RbLiGeF6(11-20) surface [P312, trigonal], 5.2 Å film by DFT-LDA → calculated E_g 5.98 eV
Sr3Cu2Ge3(001) surface [Cmcm, orthorhombic], 7.9 Å film by hybrid DFT (HSE06) → DOS within ~0.2 eV of E_F 0.710 states/eV per atom
AlIn2As3 [Cmc21] by DFT (PBEsol) → bulk modulus K 61 GPa
Au5Ag4Zn4 [P-1, triclinic], neutral antisite gold on the silver sublattice, 26-atom cell, from the pure elements by SOGGA11 (remark: doubtful: it includes the strain energy of another functional's geometry) → E_f -0.17 eV
TlGaO2(010) surface [Ima2, orthorhombic], 4.0 Å film by hybrid DFT (HSE06) → calculated E_g 3.23 eV
VPdTe4, chromium replacing vanadium in a sheet, 1 in 6 by hybrid DFT (HSE06) → DOS within ~0.4 eV of E_F 0.303 states/eV per atom, spin polarization near the Fermi level 6.63 %, total spin moment per cell 8.371 μB, largest on-site spin moment 2.968 μB
Cs2AgVS4 [Fddd, orthorhombic] by DSH → calculated largest spacing between adjacent energy levels near the Fermi level 3.466 eV, calculated HOMO-LUMO energy gap ΔE_HL 3.466 eV
PbCdI4 [C2/m, monoclinic], indium replacing cadmium, 1 in 6 by rVV10 → substitutional energy 0.43 eV